Computed values

amorphous Si3N4, surface groups: 4.3 NH2/nm² + 4.3 NH/nm², full inhibitor layer of trichloro(propyl)silane (bound by Si(nPr)Cl3 + H* → SiC3H7Cl2* + HCl), 1.16 nm² supercell, coverage of 2.6 molecules/nm² | r²SCAN+rVV10 (remark: one patch of a glass that a learned potential made; sensitive to the site; the slab has a lower form) | mean interatomic distance of the Si-N bonds to the surface: 1.69 Å | mean charge of a molecule's largest adsorbed fragment from Bader analysis: 0.77 e | Δμz of the cell relative to the uninhibited surface, with z along the outward normal and positive meaning positive end outward: -0.37 e Å